First-principles data

antipolar orthorhombic (Pbca) Hf0.5Zr0.5O2 with Gd on 12.5% of the cation sites and compensating vacancies on 3.12% of the O sites, clamped to the polar phase's (111) plane at 0% biaxial strain, in its own lowest orientation, one quasi-random Hf14Zr14Gd4O62 cell | r2SCAN+rVV10 | effective coordination number of Gd: 6.8 | mean bond length of Gd: 2.315 Å | effective coordination number of Hf: 6.6 | mean bond length of Hf: 2.124 Å | effective coordination number of Zr: 6.6 | mean bond length of Zr: 2.142 Å